Calculated properties

low-density amorphous SiO₂ network, reaction Si-O + NH3 → Si-NH2 + H-O of one molecule with one Si-O bond, at one 1.63 Å bond picked as typical, with the attacked Si bonded to 4 O, and the leaving O to 2 Si at an angle of 127° to the bond by PBE0-D3(BJ) on r2SCAN+rVV10 geometries (remark: barely checked against measurements; the glass is a bond-switching model; probably about 0.2 eV too low, to judge by coupled cluster on molecules) => transition state energy E_TS (referenced to the free gas and pristine glass) 1.90 eV
amorphous phase of CaMgSi₂O₆, reaction Si-O + NH3 → Si-NH2 + H-O of one molecule with one Si-O bond, at one 1.68 Å bond picked as typical, with the attacked Si bonded to 4 O, and the leaving O to 2 Si and 1 Ca at angles of 89° and 124° to the bond by r2SCAN+rVV10 (remark: barely checked against measurements; a learned potential made the glass; other bonds change too; probably about 0.2 eV too low, to judge by coupled cluster on molecules; the search is unsure in glasses with a metal; the highest of 2 saddles; includes a lasting rearrangement of the glass) => transition state energy E_TS (referenced to the free gas and pristine glass) 1.98 eV
amorphous phase of GeO₂, reaction Ge-O + HBr → Ge-Br + H-O of one molecule with one Ge-O bond, mean over 3 typical bonds by r2SCAN on r2SCAN+rVV10 geometries (remark: barely checked against measurements; a learned potential made the glass; probably about 0.2 eV too low, to judge by coupled cluster on molecules; at some sites the attacked bond doesn't fully break; at some sites a higher saddle may lie on the way) => transition state energy E_TS (referenced to the free gas and pristine glass) 0.90 eV, activation energy E_a from the lowest-energy pre-reaction state at the bond 0.94 eV
SiN:H (Si-rich, amorphous, H content 13 at.%, model Si₅₂N₅₆H₁₆), reaction Si-Si + H2 → Si-H + H-Si of one molecule with one Si-Si bond, lowest found in a search over such bonds by PBE0-D3(BJ) on r2SCAN+rVV10 geometries (remark: barely checked against measurements; the glass is a bond-switching model; probably about 0.2 eV too low, to judge by coupled cluster on molecules) => transition state energy E_TS (referenced to the free gas and pristine glass) 1.29 eV
amorphous phase of GeS₂, reaction S-S + H2O → S-OH + H-S of one molecule with one S-S bond, at one 2.05 Å bond picked for a low product, with the attacked S bonded to 2 S, and the leaving S to 1 S and 1 Ge at an angle of 98° to the bond by PBE0-D3(BJ) on r2SCAN+rVV10 geometries (remark: barely checked against measurements; a learned potential made the glass; probably about 0.2 eV too low, to judge by coupled cluster on molecules) => transition state energy E_TS (referenced to the free gas and pristine glass) 2.04 eV, activation energy E_a from the lowest-energy pre-reaction state at the bond 2.41 eV
amorphous Si₄₂C₁₀O₆₄ cell representing H-free SiOC with 9 at.% C, reaction Si-O + H2S → Si-SH + H-O of one molecule with one Si-O bond, at one 1.63 Å bond picked as typical, with the attacked Si bonded to 4 O, and the leaving O to 2 Si at an angle of 134° to the bond by rev-vdW-DF2 on r2SCAN+rVV10 geometries (remark: barely checked against measurements; the glass is a bond-switching model; probably about 0.2 eV too low, to judge by coupled cluster on molecules) => transition state energy E_TS (referenced to the free gas and pristine glass) 2.35 eV, activation energy E_a from the lowest-energy pre-reaction state at the bond 2.83 eV
amorphous MgSiO3, reaction Si-O + H2 → Si-H + H-O of one molecule with one Si-O bond, at one 1.68 Å bond picked as typical, with the attacked Si bonded to 4 O, and the leaving O to 2 Si and 1 Mg at angles of 90° and 154° to the bond by PBE0-D3(BJ) on r2SCAN+rVV10 geometries (remark: barely checked against measurements; a learned potential made the glass; probably about 0.2 eV too low, to judge by coupled cluster on molecules; the search is unsure in glasses with a metal) => transition state energy E_TS (referenced to the free gas and pristine glass) 2.43 eV, activation energy E_a from the lowest-energy pre-reaction state at the bond 2.55 eV
amorphous phase of Hf₂Si₂O₅N₂, reaction Hf-N + H2 → Hf-H + H-N of one molecule with one Hf-N bond, mean over 3 typical bonds by rev-vdW-DF2 on r2SCAN+rVV10 geometries (remark: barely checked against measurements; a learned potential made the glass; probably about 0.2 eV too low, to judge by coupled cluster on molecules; the search is unsure in glasses with a metal; at some sites the attacked bond doesn't fully break; at some sites the product is barely a minimum; at some sites a higher saddle may lie on the way; at some sites it includes a lasting rearrangement of the glass) => transition state energy E_TS (referenced to the free gas and pristine glass) 2.12 eV
amorphous SiBCN with 8 at.% H (Si₂₈B₂₄N₅₄C₈H₁₀ model), reaction Si-C + CH3OH → Si-OCH3 + H-C of one molecule with one Si-C bond, at one 1.82 Å bond picked for a low transition state, with the attacked Si bonded to 3 N and 1 C, and the leaving C to 1 B and 2 Si at angles of 106° and 133° to the bond by PBE0-D3(BJ) on r2SCAN+rVV10 geometries (remark: barely checked against measurements; the glass is a bond-switching model; other bonds change too; this glass's gap and easiest reactions may be those of defects; probably about 0.2 eV too low, to judge by coupled cluster on molecules; the attacked bond doesn't fully break; counted from a lower form of the glass) => transition state energy E_TS (referenced to the free gas and pristine glass) 0.07 eV